Ag2ZnGeTe4 [I-4, tetragonal] was studied in LAK, where its theoretical band gap equals 0.6 eV.
BaPtPb3 [I4mm, tetragonal] was studied in optPBE-vdW, where its lowest optical phonon at the zone centre (negative if imaginary) equals 30.63 cm⁻¹.
Ti3NbW2Al2 [I4mm, tetragonal] was studied in PET-OMAD-S (machine-learned potential), where its formation energy equals -0.2 eV per atom.
Within AM05, ZrTa2W3 [P2/m, monoclinic] is found to have a density of states within about 0.2 eV of the Fermi level of 1.020 states/eV per atom.
Ba2LaRuO6 [P-1, triclinic] was studied in PET-OMat-S (machine-learned potential) (remark: not the ground state), where its lowest optical phonon at the zone centre (negative if imaginary) equals 35.72 cm⁻¹.
Si3CGe2 [I-4m2, tetragonal] (-3.6% uniaxial strain along [110]) was studied in r²SCAN+rVV10, where its density of states within about 0.2 eV of the Fermi level equals 0.059 states/eV per atom, its energy relative to the unstrained cell equals 10.27 meV/atom and its uniaxial stress, positive in tension equals -5.153 GPa.
Within SCAN+rVV10, cubic cadmium sulfide [F-43m, cubic] (+3% shear strain between [110] and [001]) is found to have a theoretical band gap of 1.4 eV. Experiment gives unstrained CdS (sphalerite, F-43m) a band gap of 2.42 eV (298 K).
Within hybrid DFT (HSE06), Ce2N2Se [P-3m1, trigonal] (-2% biaxial strain in the (0001) plane) is found to have a theoretical smallest direct gap of 1.974 eV, an energy relative to the unstrained cell of 10.73 meV/atom and a mean in-plane stress, positive in tension of -4.966 GPa.